DFT results

With PBEsol, we obtain for the (100) In$_4$SbSe$_3$ surface in I4/mmm, no. 139 (t$_{film}$ = 11.8 Å) a surface energy of 0.30 J/m2.
With r²SCAN, we obtain for a substitutional Nb impurity at the Ta site (Nb$_\text{Ta}$) (8-fold site) in TaMo in I4/mmm, no. 139 (sublattice concentration 1/16) a lattice constant a of 4.541 Å, a lattice constant c of 12.95 Å, a mean distance from the doped site to its 8 nearest neighbours of 2.814 Å and a change in volume per atom of 0.013 %.
Calculations on a substitutional Gd impurity at the La site (Gd$_\text{La}$) in rhombohedral perovskite LaCuO$_3$ (sublattice concentration 1/8) with PBEsol yield a substitution energy of 0.38 eV.
Calculations on a substitutional Bi impurity at the Mo site (Bi$_\text{Mo}$) (site 1 of 2) in beta-MgMoO$_4$ in C2/m, no. 12 (sublattice concentration 1/4) with PBEsol yield a net spin moment of the cell of 1 μB and a largest spin moment on one atom of 0.338 μB.
Calculations on a neutral vacancy on the Ta sublattice (V$_\text{Ta}$) (next to 4 C and 2 N) in Ta$_4$WC$_2$N$_3$ in Cm, no. 8 (periodic cell with 30 atoms) with HSE06 yield a density of states within about 0.4 eV of the Fermi level of 0.252 states/eV per atom.
With HISS+SOC, we obtain for the (100) MgAuZn$_2$ surface in I4/mmm, no. 139 (t$_{film}$ = 4.0 Å) (remark: doubtful) a work function of 3.65 eV.
Calculations on Zr$_2$TiNbN$_4$ in P-6m2, no. 187 with PET-MAD-S 1.6 (machine-learned potential) (remark: without LO-TO splitting) yield a top optical phonon of 672 cm-1.
Calculations on a substitutional Na impurity at the Ga site (Na$_\text{Ga}$) (site 1 of 2) in monoclinic Ga$_2$S$_3$ in Cc, no. 9 (25% Na doping) with SCAN0 yield a calculated widest gap near the Fermi level of 4.222 eV and a calculated gap between filled and empty levels of 4.222 eV. Experimentally, undoped Ga2S3 (Cc) has a band gap of 2.8 eV.
Calculations on the (001) Ca$_3$RhCu surface in Pmmn, no. 59 (t$_{film}$ = 12.9 Å) with HISS yield a calculated band gap of 0.00 eV.
With LDA+SOC, we obtain for the (111) surface of UGe3 in Pm-3m (7.2 Å film) a density of states within about 0.2 eV of the Fermi level of 1.995 states/eV per atom.
Calculations on a neutral Hg vacancy (site 1 of 3) in Hg3Zn5S8 in Pm (32-atom cell, from the pure elements) with PBEsol yield a defect formation energy of 2.50 eV.
Calculations on an ultrathin sheet of CuI in P-3m1, no. 164 (thickness of 2 layers) with r²SCAN+D3(BJ) yield an electron affinity of 2.51 eV. When CuI (F-43m) is measured, the electron affinity is 3 eV.
With HSE06, we obtain for SnMoSe$_3$Te in P3m1, no. 156 a density of states within about 0.4 eV of the Fermi level of 0.098 states/eV per atom.
Calculations on a neutral Cu-on-Y antisite in Mg3Y3CuSi2 in P-62m (27-atom cell) with r²SCAN yield a density of states within about 0.4 eV of the Fermi level of 0.315 states/eV per atom.
With rMS-RPBEl, we obtain for the SrRbCl₂Br (101) surface in #127 (film 7.0 angstroms in thickness) (remark: doubtful: the cells may differ in a second way, such as a distortion that only some of them made, so their differences needn't come from the stated change) an electron affinity of 1.07 eV.
With PET-OMat-S (machine-learned potential), we obtain for Ag2GeSSe2 in Cmc21 an energy of formation of -0.20 eV/atom.
Calculations on the (10-10) Hf$_3$IrAl$_3$Si$_2$ surface in P-62m, no. 189 (t$_{film}$ = 22.7 Å) with r²SCAN+D3(BJ) yield a surface energy of 1.93 J/m2.
Calculations on the (010) Sr$_2$UCu$_2$S$_5$ surface in C2/m, no. 12 (t$_{film}$ = 7.8 Å) with HSE06 yield a net moment of 0.20 μB/atom.
With HSE06, we obtain for the (100) V$_2$Sn surface in I4/mmm, no. 139 (t$_{film}$ = 4.8 Å) (remark: doubtful: it includes the strain energy of another functional's geometry) a surface energy of 2.02 J/m2.
Calculations on the (010) Y$_2$RhSi$_2$ surface in C2/m, no. 12 (t$_{film}$ = 6.3 Å) with HSE06 yield a calculated band gap of 0.00 eV.
With HSE06, we obtain for a (11-20) film of YIr2O6 (about 10 Å thick (on the ordered crystal's own axes)) (remark: not the ground state) a largest spin moment on one atom of 0.556 μB.
Calculations on a film, in (101) orientation, of Ti$_3$Mo$_2$Zn (~9 Å thick ({310} of the parent cubic lattice), outermost Ti replaced by Zr) with HSE06 yield a work function of 3.16 eV.
Calculations on a sheet of PoSbBr in P3m1 (1 layer) with rVV10 yield a calculated smallest direct gap of 1.362 eV.
With PBEsol, we obtain for PbSnSe$_2$ in C2/m, no. 12 a volume of 27.3 Å³/atom.
With WC, we obtain for the (100) ordered Mg$_{0.5}$Cd$_{0.25}$Zn$_{0.25}$Se surface in I-42m, no. 121 (t$_{film}$ = 8.9 Å) an ionization energy of 5.85 eV.
With r²SCAN, we obtain for a neutral vacancy on the W sublattice (V$_\text{W}$) in WMo$_2$Ru$_5$ in Fmm2, no. 42 (periodic cell with 32 atoms) a density of states within about 0.4 eV of the Fermi level of 0.891 states/eV per atom.
Calculations on a neutral Ca-on-In antisite (Ca$_\text{In}$) in CaInAlS$_4$ in Cmcm, no. 63 (periodic cell with 28 atoms) with HSE06 (remark: doubtful) yield a net spin moment of the cell of 0.000 μB and a largest spin moment on one atom of 0.221 μB.
With HSE06, we obtain for the (10-10) BaLaTe$_2$ surface in R-3m, no. 166 (t$_{film}$ = 8.0 Å) a density of states within about 0.2 eV of the Fermi level of 0.740 states/eV per atom.
Calculations on TaPd$_{14}$Cu in P4/mmm, no. 123 with r²SCAN yield a lattice constant a of 5.546 Å and a lattice constant c of 7.721 Å.
With PET-MAD-S 1.6 (machine-learned potential), we obtain for Cd$_3$S$_2$Te in Fdd2, no. 43 an energy of formation of -0.72 eV/atom.
With HSE06, we obtain for a substitutional Al impurity at the B site (Al$_\text{B}$) in MnB$_2$ in P6/mmm, no. 191 (sublattice concentration 1/16) a density of states within about 0.4 eV of the Fermi level of 0.076 states/eV per atom, a net spin moment of the cell of 0.015 μB and a largest spin moment on one atom of 3.290 μB.
With PBEsol, we obtain for the (11-20) surface of CaAlAsO in P63mc (9.7 Å film) a calculated smallest direct gap of 2.188 eV.